With DFT-PBE, we obtain for Al₂GaIn₄As₇ (#160) an atomic volume of 27.0 Å³/atom. With DFT-PBEsol, we obtain for CaS₃ (#25) (P = 0.5 GPa) (remark: doubtful: the k-mesh, or the interpolation on it, may be too coarse) a longest Ca bond length in the first coordination shell of 2.872 Å. Calculations on CO2 (P6222) with mBJ yield an average electron effective mass of 0.93 m0. With DFT (LDA), we obtain for Co₃MnLi₄O₈ (#166) a net magnetic moment μ of 0.13 μ_B/atom.